Simulation summary

Crystal, Space group, System, Method, Remark, Result, experiment
Mn3NbHf2, R-3m, -, DFT (PBEsol), -, polycrystalline transverse sound velocity 2.223 km s⁻¹; elastic Debye temperature θD 302.0 K, -
W4HfSe10, P-3m1, -, rev-vdW-DF2, -, DOS near EF (about ±0.4 eV) 0.461 states/eV per atom, -
RhPbO3, P6_3/mmc, -, HSE06 hybrid DFT, -, computed electronic band gap 0.00 eV, -
Au5PtRhFe, Pmm2, -, SOGGA, -, formation enthalpy 0.10 eV/atom, -
NiIr2Ti, I-4m2, -, SevenNet-0 (machine-learned potential), -, lowest zone-centre optic mode frequency (negative when imaginary) 113.0 cm⁻¹, -
C8H28F6N2O4V2, P-1, at p = 2 GPa, r²SCAN+D3(BJ), -, longest H–neighbour distance in the first coordination sphere 1.086 Å; relative volume variation -8.261 %, -
GaNi5P, P4/mmm, -, MACE-MPA-0 (machine-learned potential), -, formation enthalpy -0.42 eV/atom, -
Zn6MgTe7, R3m, +2.25% (11-20) biaxial strain, PET-OMat-S (machine-learned potential), -, strain-induced change in total energy 7.150 meV atom⁻¹; mean in-plane stress σ∥ (positive = tensile) 1.699 GPa, -
Ca4As2ClI, R-3m, R-3m order with 20% unlike pairs, MACE-MPA-0 (machine-learned potential), -, total energy with respect to the R-3m configuration with 40% unlike-atom pairs 169.5 meV atom⁻¹, -
Al5NiPtRu3, P4mm, shear strain of +1.5% between the [001] and [100] directions, HSEsol+SOC, -, DOS near EF (about ±0.2 eV) 0.232 states/eV per atom, -
In3Mg, Pm-3m, -, r2SCAN meta-GGA, -, Poisson's ratio from the Hill-averaged bulk and shear moduli 0.428; longitudinal sound velocity vl (polycrystalline) 2.936 km s⁻¹; polycrystalline transverse sound velocity 1.044 km s⁻¹; elastic Debye temperature θD 121.9 K, -
ReHfS2Se2, P-3m1, -, r²SCAN+rVV10, doubtful, cell volume per atom 21.9 Å3/atom, -
HfSi2O6, C222, -, MACE-MPA-0 (machine-learned potential), -, cell volume per atom 17.1 Å3/atom, -
ZnCu2GeS4, Ama2, -, HSE06 hybrid DFT, -, ρ 4.330 g/cm3; average nearest-neighbour interatomic distance 2.260 Å; lattice constant a 7.574 Å; b-axis length 7.559 Å; cell length c 10.54 Å, ZnCu2GeS4 (tetragonal): density = 4.3561 g/cm³ (calculated from X-ray cell)
Li2BaSiO4, I-42m, +1% biaxial strain in the (100) plane, B3PW91, -, computed electronic band gap 6.66 eV, -
PtP2O2, R-3m, -, r²SCAN+rVV10, -, DOS near EF (about ±0.2 eV) 0.225 states/eV per atom, -
Ti2AlC MAX phase, P63/mmc, -2% uniaxial strain along [1-100], HSE06 hybrid DFT, -, computed electronic band gap 0.00 eV, "unstrained Ti2AlC (MAX phase, P63/mmc): band gap = 0 eV (a metal, no gap)"
Fe3Co3Pd2, Fmmm, -, HSE06 hybrid DFT, -, magnetic moment per atom 1.93 μB per atom, -
Bi2SnGaAl, P4_2/mmc, -, r²SCAN-L, doubtful: it includes the strain energy of another functional's geometry, formation enthalpy 0.23 eV/atom, -
AlFeLa2Se6, Fm-3m, -, r2SCAN meta-GGA, -, formation enthalpy -1.17 eV/atom, -
Al2Mg2Se5, P-3m1, -, rev-vdW-DF2, -, hole effective mass (harmonic mean over directions) 0.601 m_e, -
ZrTi2SeTe5, P3m1, -, rev-vdW-DF2, -, DOS near EF (about ±0.2 eV) 0.465 states/eV per atom, -
PbZnCu2Te4, Aem2, -, HSE06 hybrid DFT, -, computed electronic band gap 0.00 eV, -
PtCo3Fe3Mn, P4mm, -2% (001) biaxial strain, DFT-LDA, not the ground state; doubtful, DOS near EF (about ±0.2 eV) 1.157 states/eV per atom; DOS spin polarization near EF 20.64 %; highest spin magnetic moment among all atomic sites 2.257 μB; magnetocrystalline anisotropy per atom (positive favours an easy axis over an easy plane) 0.301 meV atom⁻¹; MAE per unit volume (positive for easy-axis anisotropy) 4.649 MJ/m³; orbital magnetic moment μL of the most magnetic species 0.086 μB, -
ordered Hg0.75Zn0.25Te, Amm2, -, PBEsol+D3(BJ), -, computed electronic band gap 0.00 eV, -
ordered Zr0.75Ti0.25Se, Fdd2, -2.4% (100) biaxial strain, r2SCAN meta-GGA, -, longest Se–neighbour distance in the first coordination sphere 2.762 Å; εzz (z normal to the (100) plane) 2.762 %, -
HfCu2Sr2Se5, C2/m, -, DFT (PBEsol), -, formation enthalpy -1.27 eV/atom, -
SnSb3, I4/mmm, -, DFT (PBEsol), -, formation enthalpy 0.00 eV/atom, -
CsHgScCl6, P312, -, SCAN, -, cell volume per atom 33.8 Å3/atom, -
Zr7C3N4, R-3m, -1% uniaxial strain along [11-20], DFT (PBEsol), -, DOS near EF (about ±0.4 eV) 0.267 states/eV per atom; strain-induced change in total energy 1.687 meV atom⁻¹; uniaxial normal stress (compression negative) -4.261 GPa, -
SrPdSb, P63/mmc, -, rVV10, -, DOS near EF (about ±0.2 eV) 0.905 states/eV per atom, -
ordered ScPSe1.5Te1.5, Pm, at p = 4 GPa, HSEsol, -, computed electronic band gap 0.40 eV, -